OH-terminated amorphous SiO2 (4.1 OH nm⁻²), reaction O-H* + HfCl4 → O-HfCl3* + HCl at a full inhibitor layer of octylphosphonic acid (bound by OctPO3H2 + OH* → PC8H18O3* + H2O; 4.1 per nm²), less one molecule per cell,, supercell area of 1.45 nm² | rev-vdW-DF2//r²SCAN+rVV10 (remark: not checked against measurements; one patch of a glass that a learned potential made; the reference layer relaxed to a lower form; the slab has a lower form) | energy of the adsorbed products relative to the separated reactants: -0.94 eV | overall reaction energy, separated reactants to separated products: -0.85 eV